With PBE, we obtain for tetragonal LaYGa₂O₆ (space group P4/mmm, tetragonal) (remark: doubtful: it includes the strain energy of another functional's geometry) a heat of formation of -2.6 eV/atom.
With MACE-MPA-0 (machine-learned potential), we obtain for Ge2BiSb3Se8 (space group C222) a heat of formation of -0.2 eV/atom.
Experimentally, SrO (Fm-3m) has a formation enthalpy of -141.1 kcal/mol (298 K). Calculations on tetragonal strontium monoxide (SrO) (space group P4/nmm, tetragonal) with PBE+D4 yield a heat of formation of -2.5 eV/atom.
When NbO2 (P42/mnm) is measured, the formation enthalpy is -2.75 eV/atom (rutile type). With PBE, we obtain for rutile NbO2 (space group P42/mnm) a heat of formation of -2.6 eV/atom.
Calculations on monoclinic LuAlTa₂O₈ (space group P2, monoclinic) with SevenNet-l3i5 (machine-learned potential) yield a heat of formation of -3.1 eV/atom.
Calculations on orthorhombic ZnSnPAs (space group I2₁2₁2₁, orthorhombic) with PBE yield a heat of formation of -0.2 eV/atom.
With PET-MAD-S 1.6 (machine-learned potential), we obtain for monoclinic SnGeSeTe (space group Pm, monoclinic) (remark: doubtful: it includes the strain energy of another functional's geometry) a heat of formation of -0.2 eV/atom.
Calculations on Sr2Cu3O4Br2 (space group I4/mmm) with PW91 (remark: doubtful) yield a heat of formation of -1.6 eV/atom.
Calculations on monoclinic Hf₆TaC₇ (space group C2/m, monoclinic) with RPBE (remark: doubtful: it includes the strain energy of another functional's geometry) yield a heat of formation of -1.0 eV/atom.
Calculations on orthorhombic Co₂RuO₄ (space group Imma, orthorhombic) with PBE yield a heat of formation of -0.9 eV/atom.
Calculations on rhombohedral TaRu₆N₇ (space group R-3, rhombohedral) with r2SCAN (remark: doubtful: it includes the strain energy of another functional's geometry) yield a heat of formation of 0.3 eV/atom.
Calculations on rhombohedral MgCdAlGa₃S₈ (space group R3m, rhombohedral) with PBEsol yield a heat of formation of -0.8 eV/atom.